Simulation summary

monoclinic Zn3AsBr2I [#6], V(Zn)^{×} defect (next to 1 As, 1 Br and 2 I), pure-element reservoirs, 28-atom supercell | LDA | formation energy 1.4 eV